First-principles data

AgO (silver monoxide) in P4₂/mmc, (1 0 1) slab, 5.6 Å thick layer by PBE (remark: doubtful: it includes the strain energy of another functional's geometry) -> E_surf 0.49 J m-2
NiZnAs₂Te₂ in Pmn2₁, (1 0 0) slab, 6.5 Å thick layer by r²SCAN (remark: doubtful: it includes the strain energy of another functional's geometry) -> E_surf 0.39 J m-2